## vacuum-separated Hf0.5Zr0.5O2 (201) slab containing 7 cation planes and constructed from the antipolar orthorhombic structure (space group Pbca), Miller indices referred to a 10.0 × 5.2 × 5.1 Å cell, alternating Hf and Zr planes, clean surface
r2SCAN+rVV10 results
remark: not checked against measurements
mean M–(μ_2-O) bond distance on the face with the higher vacuum energy level: 2.05 Å
mean atoms-in-molecules (AIM) charge per O atom bonded to 2 cations at the face whose vacuum level lies higher: -1.32 e
mean M–(μ_3-O) bond distance on the face with the higher vacuum energy level: 2.13 Å
mean atoms-in-molecules (AIM) charge per O atom bonded to 3 cations at the face whose vacuum level lies higher: -1.31 e